| formula | system | theory | remark | defect-induced Si 2p core-level binding energy shift (initial-state approximation, mean of 2 atoms at 1.6 Å from the defect centre) [eV] | defect-induced initial-state Si 2p CLS of a single atom at 2.9 Å from the centre of the defect [eV] | defect-induced Si 2p core-level binding energy shift (initial-state approximation, mean of 2 atoms at 3.0 Å from the defect centre) [eV] | defect-induced initial-state Si 2p CLS of a single atom at 3.1 Å from the centre of the defect [eV] | defect-induced initial-state Si 2p CLS of a single atom at 3.2 Å from the centre of the defect [eV] | defect-induced initial-state Si 2p CLS of a single atom at 3.3 Å from the centre of the defect [eV] |
|---|---|---|---|---|---|---|---|---|---|
| SiO<sub>2</sub> on (001) silicon (model 2) | interstitial H (charge +1; 7.3 Å into the Si from the interface; nearest its centre are H at 0.0 Å, Si at 1.6 Å and Si at 1.6 Å) in a stack | PBEsol on HSE06 geometries | atoms' shifts narrowly missed their lab check; one small model of the interface | 0.94 | 0.37 | 0.36 | 0.39 | 0.41 | 0.38 |